First-principles data

Within HSEsol, an AlFeCrW(110) slab [F-43m] (6.2 Å film) is found to have a density of states within about 0.2 eV of the Fermi energy of 0.331 states/eV per atom, a spin polarisation of the electronic states near the Fermi level of 1.42 % and a largest atomic spin magnetic moment of 3.423 μ_B.

Within r2SCAN, a thin (111)-oriented layer of molybdenum dioxide (MoO2) (about 8 Å thick) is found to have an electron affinity (EA) of 4.2 eV.

NiPt2Fe4 [I4mm] was studied in r²SCAN-L, where its calculated VBM–CBM gap equals 0.0 eV.

Within HSE06, Ag2GaS3 [Cc] is found to have a density of states within about 0.4 eV of the Fermi energy of 0.428 states/eV per atom.

Within HSE06, MgCa5Se6 [P-62m] is found to have a ρ_calc of 3.137 g/cm^3, an average nearest-neighbor distance of 2.787 angstrom, a unit cell dimension a of 8.541 angstrom, a c lattice constant of 5.852 angstrom, a Mg–neighbour distance averaged over the 4 closest atoms of 2.731 angstrom and a Ca–neighbour distance averaged over the 4 closest atoms of 2.894 angstrom.

Within HSE06, a Rh2WMg(110) slab [P4/mmm] (10.1 Å film) (remark: doubtful: it includes the strain energy of another functional's geometry) is found to have a surface energy of 2.0 J/m^2.

Within vdW-DF2, a GaMg2(0001) slab [P6_3/mmc] (14.4 Å film) is found to have a density of states within about 0.2 eV of the Fermi energy of 0.434 states/eV per atom.

VTaSnS6 [Cm] was studied in r²SCAN+D3(BJ), where its ΔE_f equals -1.0 eV per atom.

Zirconium substituting for tantalum (site 2 of 4) in WV5Ta4C5 [P3m1] (25% Zr) was studied in r2SCAN, where its unit cell dimension a equals 3.024 angstrom, its c lattice constant equals 23.63 angstrom, its average distance from the impurity site to the 3 nearest atoms equals 2.263 angstrom and its change in average atomic volume equals 2.032 %.

Within HSE06, neutral antisite germanium on the nitrogen sublattice in Ta3GeN [Cmcm] (30-atom cell, from the pure elements) (remark: doubtful: it includes the strain energy of another functional's geometry) is found to have a defect formation enthalpy ΔH_f of 5.4 eV.

Within PBEsol, Co6PtIrSi4 [Pm] is found to have a ΔE_f of -0.5 eV per atom.

Within HSE06, phosphorus substituting for oxygen (5-fold site) in Ir3Ca5O12 [P-62m] (1 in 24) (remark: doubtful: the average over energy may be far from the value at the Fermi level itself, and can even change the other way) is found to have a density of states within about 0.4 eV of the Fermi energy of 0.241 states/eV per atom.